Simulation summary

| Compound | Space group | Case | Method | Cubic anharmonicity of the forces at classical thermal amplitudes as a percentage of the harmonic term | Γ<sub>4ph</sub> as a percentage of Γ<sub>total</sub> for heat-carrying phonons | Coherence contribution to lattice thermal conductivity in percent |
|---|---|---|---|---|---|---|
| SrW<sub>2</sub>O<sub>6</sub> | C2/m | T = 300 K | r2SCAN+U | 15 | 6 | 5 |
| NiTi3V2(PO4)6 | R3 | at 300 K | r2SCAN+U | 13 | 14 | 17 |
| InGaSeS<sub>2</sub> | Cmc2<sub>1</sub> | T = 600 K | r2SCAN+rVV10 | 26 | 11 | 6 |
| YCu<sub>2</sub>O<sub>4</sub> | C2/c | T = 300 K | DFT-r2SCAN | 16 | 3 | 2 |
| CrGeSbO<sub>6</sub> | P4<sub>2</sub>nm | T = 600 K | r2SCAN+U | 17 | 5 | 4 |
| MgCoCr<sub>4</sub>O<sub>8</sub> | F-43m | T = 600 K | r2SCAN+U | 21 | 8 | 2 |
| Cu2GaAlSe2S2 | C2 | at 300 K | DFT-r2SCAN | 21 | 13 | 2 |
| Cr<sub>2</sub>SnTeO<sub>8</sub> | Cmmm | T = 600 K | r2SCAN+U | 18 | 8 | 3 |